aqueous-phase silicon–nitrogen bond scission by H3PO4 in silicon oxynitride modeled as the Si(OSiH3)(NH2)2-NHSiH3 cluster, 3 further explicit waters, etchant at 1 mol/L, associative path | PBE0-D3(BJ)/SMD//B3LYP-D4 (remark: this method missed its lab check; probably overstates the barrier, as another protonated group would leave first; ωB97M-V's Si-N barriers are far below those from measured etch rates) | Δ‡G at 25 °C (greatest increase from the reactants or any preceding local minimum): 36.6 kJ mol⁻¹ | per-bond log10 TST rate (rate in s⁻¹) for 1 M etchant at T = 25 °C: 6.4
gas-phase dissociative ionization e⁻ + Ta(NtBu)(NEtMe)3 → Ta(NEtMe)3⁺ + NtBu + 2 e⁻ | ωB97M-V//ωB97X-D3(BJ) (remark: not checked against measurements) | reaction threshold energy from thermochemistry at 0 K: 11.02 eV
titanium diboride (TiB2) (P6/mmm), O trapped at a vacancy of B, O next to 1 B, including the vacancy's formation, O taken from O2 gas, removed B referred to the pure element | PBEsol on rescaled r2SCAN geometries (remark: not checked against measurements) | energy of solution ΔE_sol (ZPE not included): 2.40 eV | ZPE-corrected solution energy (ZPE from r2SCAN): 2.45 eV
gaseous Si(NMe2)2(OEt)⁺, singlet, cation of: bis(dimethylamido)(ethoxo)silicon | ωB97X-D3(BJ) | vibrational zero-point energy: 6.568 eV
amorphous In-Ga-Zn-O (In:Ga:Zn = 1:3:2), Ga atom (bonded to 4 O at 1.83 to 1.89 Å), defect-free, quenched sample 2 | LAK on r2SCAN geometries (remark: such values missed their lab check; a learned potential made the glass) | ⁷¹Ga quadrupole coupling C_Q (eQV_zz/h): 15.7 MHz
Si0.5Ge0.5(100)-(2×1), with one Cl on each dimer atom, after replacing 3.3 Cl per nm² by F, reaction Cl(surface) + HF(g) → F(surface) + HCl(g), 1.23 nm² cell | RPBE//r2SCAN+rVV10 (remark: r2SCAN+rVV10 missed its lab check on metals; one random arrangement of the alloy) | ΔEr averaged over coverage from 0 to this value: -0.24 eV | coverage-averaged reaction energy, 1.6 nm⁻² → this coverage: -0.24 eV
molybdenum (Mo) (Im-3m), interstitial S at the 1/2⟨111⟩ 71° mixed dislocation, Burgers vector 1/2⟨111⟩, line along ⟨111⟩, glide plane (110), one defect per 8.1 Å of line | DFT (PBEsol) | distance between S and its closest neighboring atom at the core: 2.26 Å | q_Löwdin(S) at the dislocation core: 0.11 e | separation between the most favourable binding site and the centre of the dislocation core: 1.5 Å | Voronoi excess volume of its most favourable core site before segregation: 6.3 %
β-Ga2O3 (C2/m), N on O's site next to a vacancy of O, charge 0, spin 1/2, on the O site with 3 Ga at a mean 1.91 Å and the O site with 4 Ga at a mean 2.01 Å, about Cs symmetry, nucleus: Ga with 3 O at 1.85 to 1.88 Å, with the most spin | r2SCAN on HSE06 geometries (remark: this charge is never the stable one) | CQ(⁶⁹Ga): 16.4 MHz | net unpaired spin inside the atomic Voronoi polyhedron: 0.471 electrons
ZnO (P63mc) with Ta on 2.08% of the Zn sites (8.8×10²⁰ cm⁻³), periodic array of neutral dopants, at the undoped r2SCAN lattice, site symmetry 3m, no spin-orbit coupling | TASK on r2SCAN geometries (remark: not checked against measurements) | EF relative to the CB edge: 0.570 eV
gaseous Ti(C5Me5)⁺, triplet, cation of: (pentamethylcyclopentadienyl)titanium | ωB97X-D3(BJ) | shortest centre–ligand Ti–C bond distance: 2.241 Å | longest center-to-ligand Ti–C distance: 2.299 Å
BuPO3H2 adsorbed on amorphous SiO2 with 4.1 F per nm², coverage 0.69 per nm², intact | r2SCAN+rVV10 (remark: not checked against measurements; one small patch, and a learned potential made the glass; the surface is metastable, as it has a lower form) | ΔE_ads (negative means binding): -1.40 eV
H-covered diamond(001)-2×1, neutral N atom on C's site, 1.01 nm² cell | r2SCAN+rVV10 (remark: a carrier lies partly on the slab's underside; its electronic state is in doubt) | ⟨d(N–host)⟩ for the bonds of N in the top atomic layer: 1.56 Å | mean length of the N atom's bonds to the host (in the fourth atomic layer (under a dimer row)): 1.53 Å
Cu(111) (clean surface), reaction [C6H5S]* + HfCp(NMe2)3 → NMe2* + [C6H5S]Hf(C5H5)(NMe2)2 (HfCp(NMe2)3 = (cyclopentadienyl)tris(dimethylamido)hafnium) at a full inhibitor layer of benzenethiol (bound by PhSH → C6H5S* + ½ H2; 5.4 per nm²), 1.48 nm² cell, gas at 10 Pa | transition-state theory on optB88-vdW//r2SCAN+rVV10 (remark: not checked against measurements; a surface atom is drawn up, over an unknown barrier; with estimated vibrations) | Arrhenius activation energy of the gaseous product's desorption step, 250 °C: 1.94 eV | log10 of the desorption rate constant of the gaseous product in s⁻¹ at 250 °C: -0.5
reaction [Si(C2H4NO2)(OH)5]²⁻ + C2H5NO2 ⇌ [Si(C2H4NO2)2(OH)4]²⁻ + H2O in aqueous solution, ligand, in any protonation state: glycinate | r2SCAN-D4/SMD//B3LYP-D4 with no outer waters (remark: not checked against measurements, and ωB97M-V/SMD's mean absolute error on binding constants is 8.1 log units) | decimal logarithm of the equilibrium constant K at 25 °C: 1.7
electron-impact cracking of InH2Br gas to InHBr⁺ + H + 2e⁻ | r2SCAN-D4//ωB97X-D3(BJ) (remark: not checked against measurements) | reaction threshold energy from thermochemistry at 0 K: 10.14 eV
free pair of neutral iron and xenon atoms, lowest electronic state found | scalar-relativistic r2SCAN | energy of the highest occupied orbital at an internuclear distance of 0.7 Å: -5.50 eV | energy of the highest occupied orbital at an internuclear distance of 0.8 Å: -4.94 eV | energy of the highest occupied orbital at an internuclear distance of 0.9 Å: -5.27 eV | energy of the highest occupied orbital at an internuclear distance of 1 Å: -6.10 eV | energy of the highest occupied orbital at an internuclear distance of 1.1 Å: -5.41 eV | energy of the highest occupied orbital at an internuclear distance of 1.2 Å: -5.12 eV